We ran HISS on a pair made of titanium at the silicon position and a vacant nitrogen site in beta-silicon nitride [P63/m] (nitrogen site having 3 silicon neighbours, mean distance 1.73 Å, excess of spin-up over spin-down worth 0 μB at charge +1 and 1 μB at charge 0) (remark: such values missed their lab check) and found that its classical (Franck-Condon) emission energy for radiative electron capture at charge +1 is 3.62 eV, its E_opt (vertical), electron photoionization to the conduction band from charge 0 is 5.29 eV, its vertical optical emission energy, defect to valence band, charge 0 before capture is 1.33 eV and its vertical valence-band-to-defect transition energy, initial charge +1 is 3.00 eV.
When a Ga vacancy near the interface of SiO2 on the polar faces of Al0.25Ga0.75N (5.8 Å into the Al0.25Ga0.75N from interface 1, the metal face, (0001), of Al0.25Ga0.75N against SiO2, at a site bonded to 4 N) is calculated with TASK (remark: one site in one model; the same calculation in HSE06 missed its lab check), the (0/-1) charge transition level above the VBM of Al0.25Ga0.75N is 0.98 eV.
When the aqueous reaction H2O + H16Ge10O2 (SMILES [OH][Ge]1([OH])[GeH]2[GeH2][GeH]3[GeH2][GeH]([GeH2]2)[GeH2][GeH]1[GeH2]3) → H18Ge10O3 (SMILES [OH][Ge]([OH])([OH])[GeH]1[GeH2][GeH]2[GeH2][GeH2][GeH2][GeH]([GeH2]2)[GeH2]1) (non-ionized species at 1 mol·L⁻¹ in pure water, solvent not modeled explicitly) is calculated with LC-ωPBE-D3(BJ)/SMD//B3LYP-D4 (remark: checked against only a few measurements), the reaction free energy at 25 °C is 24.4 kJ mol⁻¹.
We ran one-shot HSE06 on r²SCAN+rVV10 orbitals and geometries on a free-standing (112) film of 8 cation layers cut from tetragonal (P42/nmc) ZrO2 (indexed on a 3.6 × 3.6 × 5.2 Å cell, with 1 NH3 taken up on each face per 37 Å² cell) (remark: not checked against measurements; the bare film is only metastable; it may have no barrier to the lower form; only metastable) and found that its ΔE per adsorbed NH3 with respect to the clean film (negative when adsorption is favored) is -1.397 eV.